Computed values

Calculations on Sc6In2O (Fm-3m) with SevenNet-l3i5 (machine-learned potential) yield an energy of formation of -1.00 eV per atom.

With PBEsol, we obtain for K2Pd3Se4 (Fmmm) an energy of formation of -0.69 eV per atom.

Calculations on Co$_{3}$Fe$_{2}$Mn$_{6}$Ge (Amm2, orthorhombic) with PBEsol yield an energy of formation of 0.01 eV per atom.

With HSE06, we obtain for MgYAlGe2 (P3m1) (remark: doubtful: it includes the strain energy of another functional's geometry) an energy of formation of -0.57 eV per atom.

Calculations on Al2MnWO8 (Cmmm) with r2SCAN yield an energy of formation of -2.61 eV per atom.

With MS1, we obtain for rhombohedral Ni3Se2 (R32) (remark: doubtful: it includes the strain energy of another functional's geometry) an energy of formation of -0.22 eV per atom. Measurements on it find a formation enthalpy of -179.5 kJ/mol (298.15 K, direct reaction calorimetry).

Calculations on Sn$_{6}$CuAu$_{5}$ (P$\bar{3}$1m, trigonal) with MACE-MPA-0 (machine-learned potential) yield an energy of formation of -0.15 eV per atom.

Calculations on CaAlSiN$_{3}$ (calcium aluminum silicon nitride) (P2$_{1}$, monoclinic) with r2SCAN+D3(BJ) yield an energy of formation of -1.59 eV per atom.

With MACE-MPA-0 (machine-learned potential), we obtain for RhMo$_{4}$V$_{5}$ (P4/mmm, tetragonal) an energy of formation of -0.17 eV per atom.

With PET-OMAD-S+D3(BJ) (machine-learned potential), we obtain for ZnSc$_{3}$N (R$\bar{3}$c, rhombohedral) an energy of formation of -1.14 eV per atom.

Calculations on Cd$_{5}$Mg$_{3}$Si$_{4}$ (P$\bar{4}$3m, cubic) with r2SCAN yield an energy of formation of 0.04 eV per atom.

Calculations on GaPd$_{2}$RhSc$_{4}$ (R$\bar{3}$m, rhombohedral) with PBEsol yield an energy of formation of -0.86 eV per atom.